Calculated properties

formula; space group; case; theory; remark; top zone-centre optical mode [cm-1]
Pd2InGa; Fm-3m, No. 225; -; DFT-PBEsol; without LO-TO splitting; 166
TiPt2In; P4/mmm; -; DFT-HSE06; without LO-TO splitting; 273
K2RbBiF6; R3, No. 146; +3% equibiaxial strain in (11-20), other strain components zero; DFT-PBEsol; without LO-TO splitting; 405
Cs2SiH6; Fm-3m, No. 225; -; AM05; without LO-TO splitting; 1737